Simulation summary

formula & space group & system & functional & computed min. direct gap [eV] \\
\hline
(100) orthorhombic Al2InP3 surface & Imm2, orthorhombic & slab thickness = 8.0 Å & HSE06@PBE & 2.520 \\